Crystal; Case; Theory; Remark; Thermodynamic threshold energy at 0 K [eV]
gas-phase dissociative ionization e⁻ + ScEt3 → ScEt2 + C2H5⁺ + 2 e⁻; -; PBE0-D3(BJ)//ωB97X-D3(BJ); not checked against measurements; 10.93
gas-phase dissociative ionization e⁻ + S(OiPr)2 → S(OiPr) + OiPr⁺ (rearranged) + 2 e⁻; -; CCSD(T)//ωB97X-D3(BJ); not checked against measurements; 8.50
gas-phase dissociative electron attachment e⁻ + Hf(vinyl)(NMe2)3 → Hf(NMe2)3 + C2H3⁻; -; ωB97M-V//ωB97X-D3(BJ); not checked against measurements; 3.27
the gas-phase ion-pair formation e⁻ + IrCp(N2) → Ir(N2)⁺ + Cp⁻ + e⁻; -; CCSD(T)//ωB97X-D3(BJ); not checked against measurements; 10.06
gas-phase dissociative ionization e⁻ + S(OiPr)2 → S(OiPr)⁺ + OiPr + 2 e⁻; -; ωB97M-V//ωB97X-D3(BJ); not checked against measurements; 11.21
gas-phase ion-pair formation e⁻ + Zr(OMe)4(OMe2) → Zr(OMe)3(OMe2)⁺ + OCH3⁻ + e⁻; -; PBE0-D3(BJ)//ωB97X-D3(BJ); not checked against measurements; 7.47
the gas-phase dissociative ionization e⁻ + AlMe2(NC4H8) → AlMe(NC4H8) + CH3⁺ + 2 e⁻; ligand: pyrrolidino; B2GP-PLYP-D3(BJ)//ωB97X-D3(BJ); not checked against measurements; 13.27
gas-phase dissociative electron attachment e⁻ + SnH3(hmds) → SnH2(hmds) + H⁻; hmds: bis(trimethylsilyl)amido; B2GP-PLYP-D3(BJ)//ωB97X-D3(BJ); not checked against measurements; 2.54
gas-phase dissociative ionization e⁻ + Fe(CO)3(py) → Fe(CO)2(py)⁺ + CO + 2 e⁻; py: pyridine; B2GP-PLYP-D3(BJ)//ωB97X-D3(BJ); "not checked against measurements; spin-contaminated"; 7.17
gas-phase ion-pair formation e⁻ + CoCp(PMe3) → Co(PMe3)⁺ + Cp⁻ + e⁻; -; r2SCAN-D4//ωB97X-D3(BJ); not checked against measurements; 7.72
gas-phase dissociative ionization e⁻ + Te(NH2)(NHtBu) → Te(NH2)⁺ + NHtBu + 2 e⁻; -; PBE0-D3(BJ)//ωB97X-D3(BJ); "not checked against measurements; a ground state's spin is unsure"; 10.19
the gas-phase dissociative electron attachment e⁻ + Ta(CH2SiMe3)Cl4 → Ta(CH2SiMe3)Cl3⁻ + Cl; -; B2GP-PLYP-D3(BJ)//ωB97X-D3(BJ); "not checked against measurements; a ground state's spin is unsure"; 2.67
gas-phase dissociative ionization e⁻ + PtCl2(tmeda) → PtCl(tmeda)⁺ + Cl + 2 e⁻; tmeda: tetramethylethylenediamine; PBE0-D3(BJ)//ωB97X-D3(BJ); not checked against measurements; 9.87
gas-phase ion-pair formation e⁻ + HfF(NMe2) → HfF⁻ + NMe2⁺ (rearranged) + e⁻; -; B2GP-PLYP-D3(BJ)//ωB97X-D3(BJ); not checked against measurements; 9.72
the gas-phase dissociative ionization e⁻ + Ta(CH2SiMe3)Cl4 → TaCl4⁺ + CH2SiMe3 + 2 e⁻; -; PBE0-D3(BJ)//ωB97X-D3(BJ); not checked against measurements; 9.72
the gas-phase dissociative electron attachment e⁻ + Zr(NMe2)(OH)3 → Zr(OH)3⁻ + NMe2; -; CCSD(T)//ωB97X-D3(BJ); not checked against measurements; 3.37
gas-phase ion-pair formation e⁻ + RhCp(CO)(thf) → RhCp(CO)⁻ + THF⁺ + e⁻; thf: tetrahydrofuran; r2SCAN-D4//ωB97X-D3(BJ); not checked against measurements; 8.33
the gas-phase dissociative electron attachment e⁻ + Ta(NEt)F3 → Ta(NEt)F2 + F⁻; -; CCSD(T)//ωB97X-D3(BJ); not checked against measurements; 3.13
polar dissociation of an isolated LaCl3(CO) molecule to LaCl2(CO)⁺ and Cl⁻ by electron impact; -; PBE0-D3(BJ)//ωB97X-D3(BJ); not checked against measurements; 7.59
gas-phase dissociative electron attachment e⁻ + YH(OiPr)2 → YH(OiPr)⁻ + OiPr; -; ωB97M-V//ωB97X-D3(BJ); not checked against measurements; 4.25
gas-phase dissociative ionization e⁻ + MnCp(CO)(NH3) → Mn(CO)(NH3) + Cp⁺ + 2 e⁻; -; r2SCAN-D4//ωB97X-D3(BJ); "not checked against measurements; a ground state's spin is unsure"; 11.83
the gas-phase ion-pair formation e⁻ + Co(CO)(NO)(NMe3) → Co(CO)(NMe3)⁺ + NO⁻ + e⁻; -; ωB97M-V//ωB97X-D3(BJ); "not checked against measurements; spin-contaminated"; 7.00
gas-phase dissociative electron attachment e⁻ + MnCp(CO)2(PF3) → MnCp(CO)2⁻ + PF3; -; B2GP-PLYP-D3(BJ)//ωB97X-D3(BJ); "not checked against measurements; the double hybrid and the other functionals disagree; spin-contaminated"; 2.37
gas-phase dissociative electron attachment e⁻ + LaCl2(NHtBu) → LaCl2⁻ + NHtBu; -; B2GP-PLYP-D3(BJ)//ωB97X-D3(BJ); not checked against measurements; 2.75